Simulation summary

- CH3CH* + O* → CH2CH* + OH* on Mo(111): RPBE//rev-vdW-DF2 E_TS − E_IS, with the reactants adsorbed separately as the initial state 0.96 eV
- CH3CH2C(O)CHCCHC* + O* → CH3CHC(O)CHCCHC* + OH* on Ru(0001): r²SCAN+rVV10//rev-vdW-DF2 (remark: the same calculation in rev-vdW-DF2 missed its lab check; the barrier may be too low, as DFT didn't follow the whole path) E_TS − E_IS, with the reactants adsorbed separately as the initial state 1.41 eV
- CCH2CHC* + O* → CCHCHC* + OH* on Rh(211): rev-vdW-DF2 (remark: this method missed its lab check) E_TS − E_IS, with the reactants adsorbed separately as the initial state 0.89 eV
- the reaction BF* + H* → HF* + B* on Ir(111): r²SCAN+rVV10//rev-vdW-DF2 (remark: the same calculation in rev-vdW-DF2 missed its lab check; the saddle is only one stage's, and another may be higher; DFT didn't follow the whole path) E_TS − E_IS, with the reactants adsorbed separately as the initial state 2.35 eV